First-principles data

Formula	Case	Method	Remark	(-1/-2) charge transition level above the VBM of In0.5Ga0.5As [eV]	(-1/-3) charge transition level above the VBM of In0.5Ga0.5As [eV]	(-2/-3) charge transition level above the VBM of In0.5Ga0.5As [eV]
an As vacancy near the interface of Al2O3 on In0.5Ga0.5As(110)	5.0 Å into the In0.5Ga0.5As from interface 1, the upper (110) face of In0.5Ga0.5As against Al2O3, at a site bonded to 2 Ga + 2 In	r2SCAN	one site in one model; one charge is only metastable; includes a wider rearrangement of the stack; not converged with the cell's size; the same calculation in HSE06 missed its lab check	0.80	0.73	0.67